{"compound": "orthorhombic NpPuTe₆ (neptunium plutonium telluride)", "space_group": "No. 38", "method": "hybrid DFT (HSE06)", "theoretical band gap [eV]": 0.00}
{"compound": "monoclinic RbK₂Tl₃I₆ (rubidium potassium thallium iodide)", "space_group": "No. 12", "method": "hybrid DFT (HSE06)", "theoretical band gap [eV]": 3.77}